First-principles data

At the HSEsol level, RhCu8 (#139) shows a DOS within ~0.4 eV of E_F of 0.282 states/eV per atom.